{"compound": "TaTiO4", "space_group": "P21/c, monoclinic", "method": "r2SCAN meta-GGA", "largest local moment [μ_B]": 0.61, "saturation magnetisation μ_0M_s [T]": 0.00, "energy of the lowest non-ferromagnetic order relative to the ferromagnetic state [meV per magnetic atom]": -16}
{"compound": "VS2", "space_group": "I4/m, tetragonal", "method": "r2SCAN meta-GGA", "largest local moment [μ_B]": 1.07, "saturation magnetisation μ_0M_s [T]": 0.19, "abs(P(EF)) [%]": 98}
{"compound": "Lu2Mo2O7", "space_group": "I41/a", "method": "r2SCAN+U", "largest local moment [μ_B]": 1.13, "saturation magnetisation μ_0M_s [T]": 0.35, "energy of the lowest non-ferromagnetic order relative to the ferromagnetic state [meV per magnetic atom]": 3}
{"compound": "Ir2BaO6", "space_group": "P-31m, trigonal", "method": "r2SCAN meta-GGA", "largest local moment [μ_B]": 0.40, "saturation magnetisation μ_0M_s [T]": 0.00, "energy of the lowest non-ferromagnetic order relative to the ferromagnetic state [meV per magnetic atom]": -13}